Simulation summary

At the transition-state theory with Eckart tunneling on ωB97M-V//ωB97X-D3(BJ) level, the gas-phase ligand exchange SiH(N(CH3)2)3 + Si2H6 → SiH2(N(CH3)2)2 + CH3N(CH3)SiH2SiH3 (remark: not checked against measurements) shows a log10 rate constant (cm3 molecule-1 s-1, 100 °C, high-P limit) of -29.3, a log10 rate constant (cm3 molecule-1 s-1, 200 °C, high-P limit) of -26.4, a log10 rate constant (cm3 molecule-1 s-1, 300 °C, high-P limit) of -24.5 and a log10 rate constant (cm3 molecule-1 s-1, 400 °C, high-P limit) of -23.1.
According to RPBE ΔSCF on r2SCAN+rVV10 geometries, an N atom (in C4H12N2Si; bonded to 2 C and Si, and to Ir of the surface) of reacted SiH2(NMe2)2 (split into C4H12N2Si (on Ir) and 2 × H (on Ir)) on adsorbate-free Ir (111) facet (coverage 0.98 per nm²) (remark: not checked against measurements; other products may be lower) has a core-level N 1s binding-energy shift (relative to N bonded to 2 C and Si in gaseous SiH2(NMe2)2, after adding the adsorbate-free surface's work function) of 0.36 eV.
According to PBEsol, the (C(i)–v(Re)) defect complex in ReAl6 [Cmcm] (remark: not checked against measurements; a host atom left its site as it relaxed; may depend on the cell's size) has a defect formation energy relative to the lowest-energy C site at the Al-rich limit where a native defect becomes spontaneous of 0.00 eV, a defect formation energy relative to the lowest-energy C site at the Re-rich limit where a native defect becomes spontaneous of 1.81 eV and a defect formation energy relative to the lowest-energy C site, with chemical potentials halfway between their extremes of 0.51 eV.
At the r2SCAN level, O diffusion along the coincidence interface of Al(111) with Ti-terminated TiN(111) (matched at 13:12 surface cells, rotated by 16.1°, TiN strained by -1.7% and -1.7%) (remark: this method missed its lab check; an idealized interface) shows an O interstitial migration barrier along [-101] of 1.08 eV and an O interstitial migration barrier along [1-21] of 1.08 eV.
According to RPBE//r2SCAN+rVV10, the reaction SnH4(g) + H* → SnH3* + H2(g) (exchange with a surface group; the molecule's Sn atom gives one of its own H atoms to the leaving group, and takes the surface's) at a surface Si atom at a step's edge on H/Si(001)-(2×1) with unrebonded SB-type steps (4.73 nm² cell) (remark: not checked against measurements) has an adsorption energy prior to reaction, negative for binding of 0.18 eV, a reaction energy from separated reactants to separated products of 0.09 eV, a reaction energy to the adsorbed product state, referenced to the separated reactants, before desorption of 0.18 eV and an E_des of the gaseous product of -0.09 eV.
At the HSE06//r2SCAN+rVV10 level, the reaction OH(surface) + HBr(g) → Br(surface) + H2O(g) on β-Si3N4(0001) terminated by 6.0 OH and 6.0 NH per nm², after substitution of 6.0 OH per nm² by Br (1.50 nm² cell) (remark: not checked against measurements; the starting surface has a lower form) shows a cumulative average reaction energy up to this coverage, starting from zero of 0.37 eV and a mean energy change of the reaction on going from 4.0 nm⁻² to this coverage of 0.38 eV.
According to PBE0-D3(BJ)//ωB97X-D3(BJ), the gas-phase protolysis Ti(NH2)2CpCl + NH3 → Ti(NH2)3Cp + HCl (remark: the same calculation in ωB97M-V missed its lab check on transition metals' reaction enthalpies) has a ΔrH(298 K) of 102.2 kJ mol⁻¹.
According to LAK ΔSCF on r2SCAN geometries, the metal atom (of those within 4 Å) whose 1s level changes most at interstitial H (charge +1) in amorphous indium gallium zinc oxide with an atomic ratio of In:Ga:Zn = 1:3:2 (remark: not checked against measurements; a learned potential made the glass; some sites include a lasting rearrangement of the glass) has a Ga 2p binding energy shift scatter (1σ, 15 sites where the selected atom is Ga) of 0.24 eV, an In 3d binding energy shift scatter (1σ, 5 sites where the selected atom is In) of 0.21 eV and a Zn 2p binding energy shift scatter (1σ, 15 sites where the selected atom is Zn) of 0.30 eV.
According to HSE06 ΔSCF on r2SCAN+rVV10 geometries, an O atom (in C5H8O2; bonded to C, and to Si of the surface; accepting an H bond from O) of reacted acetylacetone (enol) (turned into C6H11O2 (with CH3 from the slab, on Si)) on OSiMe3- and OH-terminated amorphous SiO2 (2.1 and 2.1 per nm², respectively) (coverage 0.69 per nm²) (remark: its lab check passed, but had no case like this; one small patch, and a learned potential made the glass; the surface is metastable, as it has a lower form; other products may be lower) has an O 1s binding energy (referenced to the vacuum level of the adsorbate-free surface, calibrated to one measured line) of 536.61 eV and a XPS chemical shift of O 1s from the substrate component of -0.94 eV.
At the TASK level, fluorine interstitial close to the amorphous HfO2/amorphous InGaZn4O7 interface (4.6 Å into the amorphous HfO2 from interface 1, bonded to 2 Hf at charge +1, bonded to 3 Hf at charge -1) (remark: one site in one model; includes a wider rearrangement of the stack; involves a charge at which the stack's own anions bond to each other; its depth differs with its charge; the same calculation in HSE06 missed its lab check) shows an effective correlation energy U_eff at charge state 0 of 0.02 eV.
At the BEEF-vdW on rev-vdW-DF2 geometries level, an ordered monolayer of the thiol C11H22S (R-SH → RS* + ½ H2, R = undec-10-enyl) on bare Ni(111) (3.85 molecules per nm², 1 per cell) (remark: not checked against measurements; uncertain by about 0.2 μB) shows a change in the ferromagnetic slab's spin magnetic moment on monolayer formation of -0.2 μB per molecule.
According to r2SCAN, antipolar Pbca-ZrO2 with 6.25% of the host cations replaced by lanthanum and 1.56% of the oxygen sites left vacant to compensate (clamped to the polar phase's (001) plane at +3% biaxial strain, in its own lowest orientation, one quasi-random Zr30La2O63 cell) (remark: not checked against measurements) has a pseudocubic lattice parameter, shortest axis of 4.959 angstrom, an intermediate pseudo-cubic cell parameter of 5.252 angstrom and a pseudocubic long-axis length of 5.476 angstrom.
According to HSE06, the (W(Hf)–v(Hf)) defect complex in ordered Hf0.5Zr0.5O2 [Pc] (polar orthorhombic phase, Hf and Zr in alternate (001) planes, charge -1, spin 1/2, about C1 symmetry, nucleus: O with 1 Hf at 2.12 Å, 1 Zr at 2.15 Å and 1 O at 2.23 Å, with the most spin) (remark: this charge is never the stable one) has a p-orbital spin population in the atom's PAW sphere of 0.678 electrons.
According to rev-vdW-DF2, an ordered monolayer of the thiol C12H23F3S (R-SH → RS* + ½ H2, R = 12,12,12-trifluorododecyl) on Ag(111) (clean surface) (3.97 molecules per nm², 2 per cell) (remark: without the metal adatoms that real thiolates bind) has a no. of gauche bonds in tails of 0 per cell, a mean number of surface anchoring bonds of 2.5 per molecule and an average adsorbate–substrate bond length d(S–Ag) of 2.57 angstrom.
According to HSE06, Mn on Ga's site next to O on N's site in wurtzite GaN [P63mc] (charge +1, spin 2, about Cs symmetry, nucleus: Mn with 3 N at 1.93 to 1.94 Å and 1 O at 2.15 Å, part of the defect and with the most spin) (remark: transition-metal guests' couplings missed their lab check; the orbital term is left out, and may be large) has a smallest-magnitude principal value of the ⁵⁵Mn hyperfine tensor of -23.4 MHz, a manganese-55 hyperfine tensor eigenvalue with the second-largest absolute value of -72.2 MHz, a largest-magnitude principal value of the ⁵⁵Mn hyperfine tensor of -107 MHz and a core-polarization (CP) term of the ⁵⁵Mn isotropic HFCC of -239 MHz.
At the RPBE on r2SCAN geometries level, vacancy-mediated migration of potassium in molybdenum [Im-3m] (on Mo's site, paired with a vacancy of Mo) (remark: the same calculation in r2SCAN missed its lab check on differences between solutes) shows an activation energy of diffusion with equilibrium vacancies of 3.51 eV and an activation energy for diffusion with a frozen-in vacancy concentration of 0.72 eV.
According to optB88-vdW//rev-vdW-DF2, dissociation of adsorbed Al(CH3)2I into adsorbed Al(CH3)I and CH3 on Al/Cu-terminated η2-CuAl(001) (axis setting b < c < a) (remark: this method puts whole depositions too far uphill) has a ΔE of reaction with adsorbates at infinite separation of -0.13 eV.
According to harmonic transition-state theory on rev-vdW-DF2, dissociation of adsorbed SiH2I2 into SiHI2* and H* on Si-terminated MoSi2(112) (tetragonal phase) bearing 1.8 C6H6 per nm² (1.65 nm² cell) (remark: this method missed its lab check on clean surfaces' barriers) has a 200 °C forward rate constant, log10(k/s⁻¹) of 9.4, a 300 °C forward rate constant, log10(k/s⁻¹) of 9.9, a 400 °C forward rate constant, log10(k/s⁻¹) of 10.2 and a base-10 logarithm of the reaction probability per incident gas molecule at 300 °C, if not blocked by the layer of -1.1.
According to DD-PBE0, the N_O defect in a-In-Ga-Zn-O with a cation ratio of In:Ga:Zn = 3:1:1 (mean over sites) (remark: a learned potential made the glass; not checked against measurements, and a related check on crystals missed; a single hole may be bound too weakly) has a U_eff of -0.07 eV.
According to r2SCAN ΔSCF on r2SCAN+rVV10 geometries, a C atom (in C4H13N2Si; bonded to 3 H and N; one of 4 alike) of reacted SiH(NMe2)3 (split into C4H13N2Si (on Hf and O) and C2H6N (on Hf)) on bare monoclinic HfO2(001) (coverage 0.95 per nm²) (remark: its lab check passed, but had no case like this; the surface is metastable, as it has a lower form; other products may be lower) has a C 1s binding energy (referenced to the vacuum level of the adsorbate-free surface, calibrated to one measured line) of 291.31 eV.
At the r2SCAN+rVV10 level, the band of the rock of CH3 bonded to Si (mixed with the bend of OH bonded to two Al; the 2nd highest in wavenumber of 3 such; 2 modes per cell) at the reacting site after the step O-H* + O-SiMe2(NMe2)* → (O)2SiMe2* + HNMe2 (earlier: SiMe2(NMe2)2 binds at O-H and loses NMe2 as HNMe2) on OH-terminated α-Al2O3(0001) with 15.3 bridging OH nm⁻² (1.4 nm² cell) (remark: such values missed their lab check in r2SCAN+rVV10; the product may have lower forms) shows an intensity-weighted average harmonic wavenumber of 803 cm⁻¹.
According to HISS, near-interfacial oxygen vacancy in the Al2SiO5/GaN(0001) system (5.0 Å into the amorphous Al2SiO5 from interface 1, the Ga face, (0001), of GaN against Al2SiO5, at a site bonded to 2 Al + 1 Si) (remark: one site in one model; a metastable level in HSE06; the same calculation in HSE06 missed its lab check) has a trap energy ET − EV for the +1/0 transition, with respect to the GaN valence band of 2.45 eV.
At the r2SCAN level, a Ga atom (bonded to 4 O; 3.03 Å from the defect) at an O vacancy (charge +2; the missing O was bonded to 3 Ga; nearest metals Ga at 1.9 Å, Ga at 2.4 Å, Ga at 2.7 Å, Ga at 3.0 Å and Ga at 3.2 Å) in amorphous-phase Ga2O3 (remark: not checked against measurements; a learned potential made the glass; without the cell's charged background, about 0.2 eV higher per unit of positive charge; with the core hole its sign may differ) shows an initial-state Ga 1s core-level binding energy shift relative to the Ga average in the defect-free film of 0.23 eV and an initial-state contribution to the Ga 1s binding energy shift, referenced to the same atom with no defect present of 0.21 eV.
At the r2SCAN+rVV10 level, hydroxylated anatase TiO2(001) with 4.7 terminal OH/nm² after adsorption of 4.7 HF/nm² (1.28 nm² cell) (remark: a rebuilt layer, which a real surface needn't reach) shows a ΔE_vac vs. the unmodified surface (referenced to the potential deep in the slab) of -0.79 eV.
According to r2SCAN+rVV10 on rev-vdW-DF2 geometries, an ordered monolayer of the thiol C6H5F9S (R-SH → RS* + H*, R = 1H,1H,2H,2H-perfluorohexyl, H* on a surface anion) on unfunctionalized AlN(10-10) (3.24 molecules per nm², 1 per cell) (remark: not checked against measurements) has a reaction energy per molecule relative to the uncoated surface and gas-phase molecules (negative = favorable) of -3.74 eV.
At the r2SCAN level, S on Zn's site in zinc-blende ZnS [F-43m] (charge +2, Cs symmetry, further mode above the host's phonon bands: the 7th highest of 7 calculated, largest on an S with 4 Zn as neighbours) (remark: the structure may be metastable in r2SCAN; the ground state's spin is unsure; the defect has a further local mode, which wasn't calculated) shows a harmonic vibrational frequency of 361 cm⁻¹.
According to r2SCAN, Ba(Al) in Al3YN4 [Cm] (an ordered alloy, on the 2a site with 4 N neighbours at a mean 1.96 Å) has a no. of unpaired e⁻ (charge 0) of 1 and a no. of unpaired e⁻ (charge -1) of 0.0.
At the r2SCAN+rVV10 level, one CO molecule in vitreous As2Se3 (at one cell's lowest site, centred 2.88 Å from the nearest atom of the undisturbed glass, closest contact O to Se 3.19 Å, at rest) (remark: a learned potential made the glass) shows a net charge of the molecule from Bader analysis of -0.08 e, a bond length of the molecule of 1.140 angstrom, a displacement of the most displaced atom of the amorphous host of 0.35 angstrom and a glass-network distortion energy ΔE_dist of 0.08 eV.
At the harmonic transition-state theory on optB88-vdW//rev-vdW-DF2 level, the step 1,3-cyclohexadiene* → cyclo[CH2CHCHCHCHCH]* + H* on Ru(0001) bearing a precoverage of 11.8 F atoms per nm² (1.02 nm² cell, chd: 1,3-cyclohexadiene) (remark: the same calculation in rev-vdW-DF2 missed its lab check on clean surfaces' barriers; includes a transfer of charge that depends on the cell, and is probably overstated; the barrier may be too low, as DFT didn't follow the whole path; may be too fast, as any rise to the separated fragments isn't counted) shows a 200 °C forward rate constant, log10(k/s⁻¹) of 5.0, a 300 °C forward rate constant, log10(k/s⁻¹) of 6.2 and a 400 °C forward rate constant, log10(k/s⁻¹) of 7.0.
At the G0W0@ωB97X-D3(BJ)//ωB97X-D3(BJ) level, gaseous Si(SiH3)3 (name: tris(silyl)silicon) (remark: not checked against measurements) shows a negative of the energy of occupied level 7 relative to vacuum, counted from the highest, degenerate levels grouped of 15.1 eV, a negative of the energy of occupied level 8 relative to vacuum, counted from the highest, degenerate levels grouped of 17.9 eV and a negative of the energy of occupied level 9 relative to vacuum, counted from the highest, degenerate levels grouped of 18.8 eV.
At the r2SCAN+rVV10 level, a neutral Sb atom on Si's site in Br-covered Si(001)-2×1 (2.36 nm² cell) (remark: this method missed its lab check) shows an energy change on moving the atom from the ninth layer to the top layer of -0.03 eV, a segregation energy from layer 9 to layer 2, negative if favorable of -0.07 eV, an E_seg(9→3), inter-row site, negative = favourable of -0.04 eV, an E(layer 3, under a dimer row) − E(layer 9) of 0.07 eV, a layer-9-to-layer-4 segregation energy, inter-row position, negative values favour segregation of -0.09 eV and a ΔE(9→4) under a dimer row, negative when favorable of 0.10 eV.
According to PBEsol, rock-salt ZnO co-doped with 16.7 at.% Li and 16.7 at.% In (cation basis) (stress-free, one quasi-random Zn32Li8In8O48 cell) (remark: not checked against measurements) has an a-axis lattice constant of 4.315 angstrom.